Q: What does r2SCAN+rVV10+SOC give for a neutral Te vacancy (site 1 of 4) in Ge6SSeTe4 in P1 (24-atom cell, from the pure elements) (remark: doubtful: it includes the strain energy of another functional's geometry)?
A: The formation enthalpy is 2.2 eV.